{"compound": "Ba3ZrSn2O9", "space_group": "P4/mmm", "method": "DFT (PBEsol)", "volume [Å³ per atom]": 14.2}
{"compound": "BiCl", "space_group": "C2/m", "method": "rVV10", "volume [Å³ per atom]": 31.8}
{"compound": "LuMnHg2", "space_group": "P4/mmm", "system": "-1% biaxial strain in the (100) plane", "method": "MACE-MPA-0 (machine-learned potential)", "volume [Å³ per atom]": 21.1}
{"compound": "ordered Sn0.5Ge0.25Si0.25", "space_group": "P-4m2", "system": "+1% [110] uniaxial strain", "method": "GFN1-xTB (tight binding)", "volume [Å³ per atom]": 28.0}